Calculated properties

crystal & theory & remark & activation barrier from the adsorbed reactant [eV] \\
\hline
Ru(10$\bar{1}$5): cyclo[CCHCHCH(O)CHCH]* → cyclo[CCCHCH(O)CHCH]* + H* & r2SCAN+rVV10//rev-vdW-DF2 & the same calculation in rev-vdW-DF2 missed its lab check & 0.74 \\